bare Si(100), with buckled dimers (p(2×2)), surface Si atom (bonded to 3 Si, and to N of the adsorbate; 0.2 Å below the adsorbate-free surface's top heavy atom) beside intact adsorbed SiMe3(NHSiMe3), coverage 0.85 per nm² / r2SCAN ΔSCF on r2SCAN+rVV10 geometries (remark: its lab check passed, but had no case like this; at best metastable, as a reacted form is lower) / silicon 2p3/2 ionisation energy referred to the adsorbate-free surface's vacuum level after calibration against a single measured line: 105.12 eV / Si 2p3/2 binding energy shift relative to the substrate peak: 0.87 eV / initial-state contribution to the Si 2p3/2 core-level shift relative to the substrate peak: 0.82 eV / screening component of the substrate-referenced silicon 2p3/2 binding-energy shift: 0.05 eV
bare NiSi(010), in the setting Pnma, whose b is the shortest axis, surface Si atom (bonded to 4 Ni and Si, and to C of the adsorbate; 0.2 Å above the adsorbate-free surface's top heavy atom) beside reacted AlMe2Cl (split into CH3AlCl (on Ni and Si) and CH3 (on Si)), coverage 0.89 per nm² / RPBE ΔSCF on r2SCAN+rVV10 geometries (remark: its lab check passed, but had no case like this; the thin slab distorts; the surface is metastable, as it has a lower form; other products may be lower) / Si 2p3/2 core-electron binding energy (CEBE) from E_F on a scale anchored to one measured line: 99.32 eV / Si 2p3/2 binding energy shift relative to the substrate peak: -0.35 eV
adsorbate-free β-Si3N4(0001), surface Si atom (bonded to 3 N, and to O of the adsorbate; 0.2 Å below the adsorbate-free surface's top heavy atom) beside reacted O3 (split into O (on Si) and O2 (on N and Si)), coverage 0.67 per nm² / HSE06 ΔSCF on r2SCAN+rVV10 geometries (remark: its lab check passed, but had no case like this; the surface is metastable, as it has a lower form; other products may be lower) / silicon 2p3/2 ionisation energy referred to the adsorbate-free surface's vacuum level after calibration against a single measured line: 106.47 eV / Si 2p3/2 binding energy shift relative to the substrate peak: -0.34 eV
amorphous SiO2 with 4.1 OH per nm², Si atom (in Cl3Si; bonded to 3 Cl, and to O of the surface) of the adsorbed product of the step O-H* + Si(nPr)Cl3 → O-SiCl3* + C3H8, coverage 0.69 per nm² / HSE06 ΔSCF on r2SCAN+rVV10 geometries (remark: its lab check passed, but had no case like this; one small patch, and a learned potential made the glass; the surface is metastable, as it has a lower form; the product may have lower forms) / silicon 2p3/2 ionisation energy referred to the adsorbate-free surface's vacuum level after calibration against a single measured line: 109.67 eV / Si 2p3/2 binding energy shift relative to the substrate peak: 0.76 eV
pristine CoSi2(111) terminated by a complete Si–Co–Si triple layer, surface Si atom (bonded to 3 Co and 2 Si, and to Sn of the adsorbate; 0.1 Å below the adsorbate-free surface's top heavy atom) beside reacted Sn(NMe2)4 (split into C6H18N3Sn (on Co and Si) and C2H6N (on Si)), coverage 0.91 per nm² / PBEsol ΔSCF on r2SCAN+rVV10 geometries (remark: its lab check passed, but had no case like this; other products may be lower) / Si 2p3/2 core-electron binding energy (CEBE) from E_F on a scale anchored to one measured line: 99.11 eV / Si 2p3/2 binding energy shift relative to the substrate peak: -0.46 eV
bare C54-phase TiSi2(001), surface Si atom (bonded to Si and 4 Ti, and to W of the adsorbate; 0.1 Å below the adsorbate-free surface's top heavy atom; one of 2 alike) beside reacted WF6 (split into F4W (on Si and Ti), F (on Si and Ti) and F (on Ti)), coverage 0.64 per nm² / RPBE ΔSCF on r2SCAN+rVV10 geometries (remark: its lab check passed, but had no case like this; the thin slab distorts; the surface is metastable, as it has a lower form; other products may be lower) / Si 2p3/2 core-electron binding energy (CEBE) from E_F on a scale anchored to one measured line: 99.05 eV / Si 2p3/2 binding energy shift relative to the substrate peak: -0.03 eV